Simulation summary

Sc3HfSn2C2 (No. 156) was studied in mBEEF, where its average volume per atom equals 18 A^3/atom. Within DFT-HSE06, RbSrCaO6I (No. 146) is found to have a calculated direct gap Eg,dir of 4.904 eV. TiRhCo4 (No. 216) was studied in DFT-r2SCAN (remark: doubtful), where its density equals 8.802 g cm⁻³, its mean NN distance equals 2.478 Å, its a equals 6.632 Å and its mean Rh-site bond distance (CN = 16) equals 2.780 Å. Ba2Zn4AlGaGe2 (No. 38) was studied in r2SCAN+rVV10, where its N(E) within ~0.2 eV of EF equals 0.345 states/eV per atom.